First-principles data

HfZrTi2O8 (C222) (+2.4% uniaxial strain along [001]) was studied in MACE-MPA-0 (machine-learned potential), where its strain-induced change in total energy equals 3.450 meV/atom and its uniaxial tensile stress (negative in compression) equals 3.511 GPa.

InSb3S6 (R3m) (+6.75% shear strain between [11-20] and [1-100]) was studied in PET-OMAD-S+D3(BJ) (machine-learned potential), where its strain-induced change in total energy equals 7.576 meV/atom and its shearing stress (τ) equals 1.609 GPa.

Within PBEsol+D3(BJ), cubic perovskite potassium magnesium trifluoride (+3.6% biaxial strain in the (001) plane) is found to have a strain-induced change in total energy of 14.49 meV/atom and a direction-averaged in-plane stress σ_ip (positive for tension) of 5.072 GPa.

Within DFT (r2SCAN), InGa2As2Sb (Imm2) (+2% biaxial strain in the (001) plane, other dimensions held) is found to have a strain-induced change in total energy of 8.376 meV/atom and a direction-averaged in-plane stress σ_ip (positive for tension) of 2.426 GPa.